Simulation summary

| Crystal | Space group | System | Method | Result |
|---|---|---|---|---|
| Pb4SrTe5 (lead strontium telluride) | R-3m | - | HSE06 | calculated band gap 1.47 eV |
| In3LaAs2 (indium lanthanum arsenide) | P-3m1 | - | r²SCAN+D3(BJ) | volume 24.4 Å³ per atom |
| Ba2SO | Pmma | 50% unlike-species pairs, P2/m ordering | HSE06 | calculated band gap 2.29 eV |
| CH6BF4N3 | R3m | at a pressure of 6 GPa | GAM | hole mass (harmonic mean over directions) 2.770 m_e |
| TiMo5Ge2 (titanium molybdenum germanide) | P-4m2 | at a pressure of 12 GPa | LDA | density of states within about 0.2 eV of the Fermi level 0.449 states/eV per atom |
| SnTa4C2Se | P-6m2 | +3% axial strain in the [1-100] direction | PET-MAD-S 1.6 (machine-learned potential) | energy relative to the unstrained cell 6.821 meV/atom; uniaxial stress, positive in tension 4.850 GPa |
| Y5Mo2S12 (yttrium molybdenum sulfide) | C2/m | - | r²SCAN | density of states within about 0.4 eV of the Fermi level 0.317 states/eV per atom |
| intermetallic Ta3Co4Al | P4/mmm | - | LDA (VWN) | density of states within about 0.2 eV of the Fermi level 0.681 states/eV per atom |
| ReMoP2 (rhenium molybdenum phosphide) | P63/mmc | - | HSE06 | formation energy -0.47 eV per atom |
| La2FePdGe4 (lanthanum iron palladium germanide) | Amm2 | spin-polarized, FM | SOGGA | magnetic moment 0.20 μB per atom |
| SnTi2S4Te2 | Cm | - | MS-PBEl | calculated band gap 0.00 eV |
| FeCs2BrF6 | I4/mmm | -2.4% axial strain in the [110] direction | LDA+U | volume 18.0 Å³ per atom |
| Re3W2S6Se4 | Cm | at a pressure of 4 GPa | rev-vdW-DF2 | volume 17.6 Å³ per atom |
| intermetallic Fe3Zn | I4/mmm | - | optPBE-vdW | density of states within about 0.2 eV of the Fermi level 0.717 states/eV per atom; mean Fermi velocity 3.300 10⁵ m/s; spin polarisation near the Fermi level -42.62 %; largest spin moment on one atom 2.409 μB; energy relative to the Fm-3m structure -18.82 meV/atom |
| ordered Ba0.25Ca0.75S | Cmmm | - | r²SCAN | hole mass (harmonic mean over directions) 0.591 m_e |
| intermetallic NiAl4 | I4/m | +2.4% isotropic strain within the (001) plane | PBEsol | volume 14.6 Å³ per atom |